Computed values

PBE0-D3(BJ)/SMD//B3LYP-D4 with 12 explicit outer waters run on reaction of [Co(H2O)6]²⁺ with C2H3O3⁻ in water to give [Co(C2H3O3)(H2O)4]⁺ and 2 H2O, ligand, in any protonation state: glycolate (remark: the same calculation in ωB97M-V/SMD missed its lab check; the method's mean absolute error on like measurements is 2.2 log units) finished: log10 of the stability constant at 25 °C = 7.8
ωB97M-V/C-PCM//B3LYP-D4 with no outer waters run on the aqueous equilibrium [Zn(SO4)(H2O)5] + SO4²⁻ ⇌ [Zn(SO4)2(H2O)4]²⁻ + H2O, ligand, in any protonation state: sulfate (remark: the same calculation in ωB97M-V/SMD missed its lab check) finished: log10 of the stability constant at 25 °C = 11.8
ωB97M-V/SMD//B3LYP-D4 with no outer waters run on the aqueous equilibrium [Mn(HO2)(H2O)5]²⁺ + HO2⁻ ⇌ [Mn(HO2)2(H2O)4]⁺ + H2O, ligand, in any protonation state: peroxide (remark: this method missed its lab check; the method's mean absolute error on like measurements is 8.1 log units; spin-contaminated) finished: log10 of the stability constant at 25 °C = 18.3, ΔrG° at 25 °C = -104.4 kJ/mol
DLPNO-CCSD(T)/CBS//B3LYP-D4 plus ωB97M-V/SMD solvation with no outer waters run on formation of [BiF5]²⁻ from [BiF4(H2O)]⁻ and F⁻ with loss of H2O in aqueous solution (remark: the same calculation in ωB97M-V/SMD missed its lab check; the method's mean absolute error on like measurements is 9.5 log units) finished: log10 of the stability constant at 25 °C = 9.0
r2SCAN-D4/SMD//B3LYP-D4 with 12 explicit outer waters run on the aqueous equilibrium [Ba(H2O)9]²⁺ + C2H4NO2⁻ ⇌ [Ba(C2H4NO2)(H2O)8]⁺ + H2O, ligand, in any protonation state: glycinate (remark: the same calculation in ωB97M-V/SMD missed its lab check; the method's mean absolute error on like measurements is 1.9 log units) finished: log10 of the stability constant at 25 °C = -1.0
r2SCAN-D4/SMD//B3LYP-D4 with 12 explicit outer waters run on aqueous-phase ligand exchange [Sr(H2O)9]²⁺ + C6H5O7³⁻ → [Sr(C6H5O7)(H2O)5]⁻ + 4 H2O, ligand, in any protonation state: citrate (remark: the same calculation in ωB97M-V/SMD missed its lab check; the method's mean absolute error on like measurements is 1.9 log units) finished: log10 of the stability constant at 25 °C = 8.9
ωB97M-V/C-PCM//B3LYP-D4 with no outer waters run on formation of [Bi(C3H4N2)(OH)(H2O)5]²⁺ and 2 H2O from [Bi(H2O)8]³⁺ and C3H3N2⁻ in aqueous solution, ligand, in any protonation state: imidazole (remark: the same calculation in ωB97M-V/SMD missed its lab check) finished: log10 of the stability constant at 25 °C = 30.3
ωB97M-V/SMD//B3LYP-D4 with 12 explicit outer waters run on the aqueous equilibrium [Ru(C2H3N3)(H2O)5]³⁺ + C2H3N3 ⇌ [Ru(C2H3N3)2(H2O)4]³⁺ + H2O, ligand, in any protonation state: 1,2,4-triazole (remark: this method missed its lab check; the method's mean absolute error on like measurements is 1.8 log units) finished: log10 of the stability constant at 25 °C = 6.2, ΔrG° at 25 °C = -35.5 kJ/mol
PBE0-D3(BJ)/SMD//B3LYP-D4 with no outer waters run on aqueous equilibrium [TaF6]⁻ + F⁻ ⇌ [TaF7]²⁻ (remark: the same calculation in ωB97M-V/SMD missed its lab check; the method's mean absolute error on like measurements is 8.8 log units) finished: log10 of the stability constant at 25 °C = 7.3
ωB97M-V/C-PCM//B3LYP-D4 with no outer waters run on the aqueous equilibrium [AuBr2(H2O)2]⁺ + Br⁻ ⇌ [AuBr3(H2O)] + H2O (remark: the same calculation in ωB97M-V/SMD missed its lab check) finished: log10 of the stability constant at 25 °C = 19.5
LC-ωPBE-D3(BJ)/SMD//B3LYP-D4 with no outer waters run on reaction of [Pb(H2O)6]²⁺ with C3H3N2⁻ in water to give [Pb(C3H4N2)(OH)(H2O)2]⁺ and 3 H2O, ligand, in any protonation state: imidazole (remark: the same calculation in ωB97M-V/SMD missed its lab check; the method's mean absolute error on like measurements is 8.8 log units) finished: log10 of the stability constant at 25 °C = 17.2
DLPNO-CCSD(T)/CBS//B3LYP-D4 plus ωB97M-V/SMD solvation with no outer waters run on reaction of [In(H2O)6]³⁺ with NH2OH in water to yield [In(NH2OH)(H2O)5]³⁺ and H2O, ligand, in any protonation state: hydroxylamine (remark: the same calculation in ωB97M-V/SMD missed its lab check; the method's mean absolute error on like measurements is 9.5 log units) finished: log10 of the stability constant at 25 °C = 3.7
r2SCAN-D4/SMD//B3LYP-D4 with 12 explicit outer waters run on [Ba(H2O)9]²⁺(aq) + NH3(aq) ⇌ [Ba(NH3)(H2O)8]²⁺(aq) + H2O (remark: the same calculation in ωB97M-V/SMD missed its lab check; the method's mean absolute error on like measurements is 1.9 log units) finished: log10 of the stability constant at 25 °C = -1.1
ωB97M-V/C-PCM//B3LYP-D4 with no outer waters run on aqueous equilibrium [La(H2O)9]³⁺ + Cl⁻ ⇌ [LaCl(H2O)7]²⁺ + 2 H2O (remark: the same calculation in ωB97M-V/SMD missed its lab check) finished: log10 of the stability constant at 25 °C = 3.4
PBE0-D3(BJ)/SMD//B3LYP-D4 with no outer waters run on aqueous-phase complex formation equilibrium [Fe(H2O)6]³⁺ + CN⁻ ⇄ [Fe(CN)(H2O)5]²⁺ + H2O, ligand, in any protonation state: cyanide (remark: the same calculation in ωB97M-V/SMD missed its lab check; the method's mean absolute error on like measurements is 8.8 log units) finished: log10 of the stability constant at 25 °C = 14.3
LC-ωPBE-D3(BJ)/SMD//B3LYP-D4 with no outer waters run on binding of the CN⁻ anion to [Co(H2O)6]²⁺ yielding [Co(CN)(H2O)5]⁺ + H2O in water, ligand, in any protonation state: cyanide (remark: the same calculation in ωB97M-V/SMD missed its lab check; the method's mean absolute error on like measurements is 8.8 log units) finished: log10 of the stability constant at 25 °C = 12.0